Simulation summary

With DFT (r2SCAN), we obtain for CuRh4Sc3 [R-3m] a maximum ρλ over the transport axes of 16.1 ×10⁻¹⁶ Ω m².
Calculations on Sr4GaBi4 [P42/nmc] with r2SCAN+rVV10 yield a barycentre of the filled part of the Bi 6p band referenced to the Fermi energy of -1.28 eV.
With DFT (r2SCAN), we obtain for NbScGe [P4/nmm] a calculated VBM–CBM gap of 0.00 eV.
With DFT (r2SCAN), we obtain for GaIrTi [P-62m] a shortest Ir–Ga bond length of 2.56 Å and a shortest Ti–Ir bond length of 2.71 Å.
Calculations on MoV2TiO6 [R3] with hybrid DFT (HSE06) yield a highest V on-site moment magnitude within atom-centered spheres of 2.02 μB and a highest Mo on-site moment magnitude within atom-centered spheres of 1.55 μB.
Calculations on Cu2Ni9Nb [P4/mmm] with DFT (r2SCAN) yield a volume of 11.2 Å^3/atom.
Calculations on MnIn2SnO6 [R3] with r2SCAN+U yield a valence-band separation Ev1 − Ev2 within the VBM spin channel of 0.05 eV.
Calculations on Sn3AlIr2Ca2 [Cm] with DFT (r2SCAN) yield a density of states at the Fermi level of 0.41 per eV per atom.
Calculations on V3Pd4 [P6/mmm] with DFT (r2SCAN) yield an interband part of Im ε(ω) at a photon energy of 0.5 eV of 83, an interband part of Im ε(ω) at a photon energy of 0.75 eV of 50, an interband part of Im ε(ω) at a photon energy of 1 eV of 46, an interband part of Im ε(ω) at a photon energy of 1.25 eV of 36, an interband part of Im ε(ω) at a photon energy of 1.5 eV of 40 and an interband part of Im ε(ω) at a photon energy of 2 eV of 25.
Calculations on RhZr3Hf2 [Cmmm] with DFT (r2SCAN) yield an interband part of Im ε(ω) at a photon energy of 0.5 eV of 91, an interband part of Im ε(ω) at a photon energy of 0.75 eV of 61, an interband part of Im ε(ω) at a photon energy of 1 eV of 47, an interband part of Im ε(ω) at a photon energy of 1.25 eV of 34, an interband part of Im ε(ω) at a photon energy of 1.5 eV of 26 and an interband part of Im ε(ω) at a photon energy of 2 eV of 21.
Calculations on BaCm2Si2S8 [Cc] with DFT (r2SCAN) yield a 5p-projected electron count per Ba site in the occupied bands of 6.0, a VBM-referenced center of mass of the occupied Ba 5p partial DOS of -11.90 eV, a number of electrons in occupied 6d states per curium atom of 1.7, a number of electrons in occupied 5f states per curium atom of 7.1, a centre of the filled Cm 5f band with respect to the valence band maximum of -2.54 eV and a 3p-projected electron count per Si site in the occupied bands of 2.2.
Calculations on NiMo2WB3 [Cmcm] with DFT (r2SCAN) yield a mean W Bader volume of 12.7 Å^3, a mean Mo Bader volume of 12.4 Å^3, a mean Ni Bader volume of 10.1 Å^3 and a mean B Bader volume of 8.0 Å^3.